Computed values

SrCaPb2Te4 (Imma), ordered, space group Imma, 46% unlike pairs; HSEsol; theoretical band gap 2.4 eV